Simulation summary

AlRh6Si4 (space group P-6m2) was studied in BLYP, where its density of states within about 0.4 eV of the Fermi energy equals 0.461 states/eV per atom. W3SiGe5 (space group C2) (strained +5.4% in shear between [001] and [010]) was studied in PET-MAD-S 1.6 (machine-learned potential), where its E_strained − E_unstrained equals 17.19 meV/atom and its τ equals 6.951 GPa. Within r²SCAN, the Ta-Ru-Ni-Cu compound TaRuNiCu (space group Pmmm) ((001) in-plane biaxial strain of -0.8%) (remark: without LO-TO splitting) is found to have a highest phonon wavenumber at q = 0 (without LO–TO splitting) of 262 cm^-1. Cu4SiGeS4Te2 (space group Cm) was studied in r2SCAN+SOC, where its CBM effective mass equals 0.32 m0. Within MACE-MPA-0 (machine-learned potential), Ag2CsCl2I (space group P21/m) (remark: without LO-TO splitting) is found to have a highest phonon wavenumber at q = 0 (without LO–TO splitting) of 187 cm^-1. CsAgTe (cesium silver telluride) (space group P4/nmm) was studied in PBEsol (remark: doubtful), where its mean high-frequency relative permittivity equals 7.186 and its static refractive index n(0) averaged over directions equals 2.681. SnGe4Se4Te (space group R3m) ((0001) in-plane biaxial strain of -1.5%) was studied in r²SCAN, where its E_strained − E_unstrained equals 2.629 meV/atom and its half-trace of the in-plane stress tensor (compression negative) equals -1.032 GPa. Within PBEsol, La2RuC (lanthanum ruthenium carbide) (space group Immm) (remark: without LO-TO splitting) is found to have a highest phonon wavenumber at q = 0 (without LO–TO splitting) of 730 cm^-1. the Cu-Ag compound CuAg (space group I41/amd) was studied in LDA, where its frequency of the lowest Γ-point optical mode (negative values denote imaginary frequencies) equals 137.3 cm^-1. Within r²SCAN, the Au-Ag compound Au3Ag2 (space group C2/m) ((001) in-plane biaxial strain of +2.4%) is found to have a density of states within about 0.2 eV of the Fermi energy of 0.252 states/eV per atom and a half-trace of the in-plane stress tensor (compression negative) of 2.096 GPa. ScAgSe2 (scandium silver selenide) (space group R3m) (under uniaxial strain of +3% in the [0001] direction, other dimensions fixed) was studied in MS-B86bl, where its E_strained − E_unstrained equals 7.134 meV/atom and its uniaxial stress (tension positive) equals 3.223 GPa. zinc-blende aluminum arsenide ((111) in-plane biaxial strain of +2%, no out-of-plane cell relaxation) was studied in PBEsol+D4, where its static εr equals 11.8. Experimentally, unstrained AlAs (zincblende, F-43m) has a static permittivity of 10.1 (298 K).